{"compound": "N2 W1 Y1", "space_group": "Pnma", "system": "O replacing N (next to 3 W and 3 Y), substituted fraction x = 1/16", "method": "HSE06 hybrid DFT", "calculated highest occupied to lowest unoccupied eigenvalue gap [eV]": 0.000}